Calculated properties

PBEsol + Boltzmann transport with a constant mean free path gives cubic Os₃Sn₇ (space group Im3̄m) (r2SCAN structure) (remark: the same calculation in r2SCAN missed its lab check) an apparent charge-carrier density from the modulus of the mean Hall constant at 295 K of 0.561 ×10²² cm⁻³ and a ratio of Hall mobility to mean free path (in nm) at 295 K of 4.68 cm² V⁻¹ s⁻¹.